DFT results

compound, symmetry, method, Fröhlich electron–LO-phonon coupling constant α for the conduction band, average LO phonon energy [meV], optical dielectric constant entering the Fröhlich polaron model, static dielectric constant used in the polaron calculation
AuPO4, C2/c, DFT (r2SCAN), 2.59, 87, 3.87, 5.8